Computed values

InAl2N3 (Cc), (010) surface, 9.7 Å film
functional: r²SCAN+D3(BJ)
ionization energy: 5.3 eV

HfPt₂S₆ (R-3), isolated sheet, thickness of 3 layers
functional: rVV10
ionization energy: 6.2 eV

SrAs (P-6m2), (11-20) surface, 14.4 Å film
functional: HSE06
remark: doubtful: this k-mesh is coarse for a metal
ionization energy: 2.7 eV

(010)-oriented BaClN₃ surface (P2₁/m), 8.9 Å thick film
functional: HISS
ionization energy: 6.9 eV

AgCl (silver monochloride) (P4₂/mnm), (110)-oriented surface, 7.5 Å thick film
functional: HISS
remark: doubtful: the cells may differ in a second way, such as a distortion that only some of them made, so their differences needn't come from the stated change
ionization energy: 7.7 eV
experimental value: AgCl (Fm-3m): ionisation energy 7.55 eV (UPS)

(110)-oriented O₃PbRb₂ surface (Pnma), 7.9 Å thick film
functional: HSE03
ionization energy: 5.0 eV

NaAuC2 (P4/mmm), (110) surface, 7.9 Å film
functional: HSEsol
ionization energy: 6.2 eV

AlNaP₂Se₆ (C2), isolated sheet, thickness of 2 layers
functional: HSE12
ionization energy: 6.9 eV

PaCl₄ (protactinium(IV) chloride) (I4₁/amd), (001)-oriented surface, 7.5 Å thick film
functional: r2SCAN
ionization energy: 5.1 eV

RbCaCl3 (P4/mbm), (101) surface, 6.5 Å film
functional: HSE12
ionization energy: 7.1 eV

Al2O3 (P63/mmc), (10-10) surface, 10.5 Å film
functional: r²SCAN+D3(BJ)
ionization energy: 6.3 eV

(001)-oriented MoO₂Rb₂S₂ surface (C2/c), 8.4 Å thick film
functional: sX-LDA
ionization energy: 6.3 eV

(100)-oriented Hg₃Te₅Zn₂ surface (Imm2), 4.5 Å thick film
functional: optB88-vdW
ionization energy: 5.3 eV

(11-20)-oriented HgS₂Zn surface (R3m), 4.0 Å thick film
functional: mBEEF
ionization energy: 6.3 eV

(010)-oriented ClHfS₂Tl surface (P2₁/m), 12.8 Å thick film
functional: r2SCAN
ionization energy: 5.9 eV

(110)-oriented AsCaPt surface (Pmc2₁), 7.8 Å thick film
functional: HSE06
ionization energy: 3.7 eV

HfS₆SnV (Cm), isolated sheet, thickness of 2 layers
functional: HSE06+D3(BJ)
remark: doubtful
ionization energy: 6.9 eV

Li₂PtH₆ (lithium hexahydridoplatinate(IV)) (Fm-3m), (111)-oriented surface, 15.3 Å thick film
functional: optB88-vdW
ionization energy: 6.5 eV

(010)-oriented Cd₂PbSeTe₂ surface (Cm), 6.8 Å thick film
functional: PBEsol
ionization energy: 5.0 eV

RhSbS3, Ir substituting for Rh in a sheet, 1 in 8
functional: LDA
ionization energy: 5.1 eV

(010)-oriented Ag₂GeS₃ surface (Imm2), 11.6 Å thick film
functional: r2SCAN
ionization energy: 5.4 eV

KF (potassium fluoride) (Pm-3m), (110)-oriented surface, 11.2 Å thick film
functional: LAK
ionization energy: 5.9 eV
experimental value: KF (Fm-3m): ionisation energy 10.44 eV (photoelectric threshold)

(010)-oriented Br₃FeTl surface (Pnma), 3.8 Å thick film
functional: PBEsol+SOC
ionization energy: 4.8 eV

Li₃TaO₄ (trilithium tantalate) (C2/m), (010)-oriented surface, 6.1 Å thick film
functional: mBEEF
ionization energy: 7.3 eV